Calculated properties

H at a Σ = 7 (321)[-111] symmetric tilt boundary in BCC W (solute concentration at the boundary of 1 atom/0.94 nm²) was studied in DFT (PBEsol) (remark: only its sign in r2SCAN was checked against measurements), where its change in ideal work of separation per segregant atom, Rice-Wang thermodynamic model, segregant remaining at its as-fractured site (negative if embrittling) equals -0.54 eV.

Within RPBE, Au-doped Σ13 (320)[001] symmetric tilt grain boundary in fcc Cu (solute concentration at the boundary of 1 atom/0.69 nm²) (remark: only its sign in r2SCAN was checked against measurements) is found to have a Rice-Wang change in cleavage work per impurity atom (negative when embrittling), impurity at its minimum-energy site on either cleaved surface of -0.11 eV.